1. O_i near the SiO2/Si3N4 interface, 1.9 Å from interface 1 in a-SiO2, bonded to 2 Si for q = +2 and to 2 Si for q = -2: HISS (remark: one site in one model; a metastable level in HSE06; includes a wider rearrangement of the stack; the same calculation in HSE06 missed its lab check) transition level above valence band of amorphous Si3N4 (-1/-2) 1.80 eV